- single F-for-O substitution in a low-density model of amorphous InGaZnO4 at 5.24 g/cm³: HSE06 (relaxed in HSE06) (remark: a learned potential made the glass; not checked against measurements; a lower hop is often missed; one hop doesn't show how mobile it is) site-to-site standard deviation of the lowest single-hop migration barrier of F in charge state +1 0.70 eV
- substitutional fluorine impurity (F_O) in an amorphous oxide of Ga and Zn in the atomic ratio 1:1: HISS (remark: a learned potential made the glass; not checked against measurements; a lower hop is often missed; one hop doesn't show how mobile it is) site-to-site standard deviation of the lowest single-hop migration barrier of F in charge state +1 0.47 eV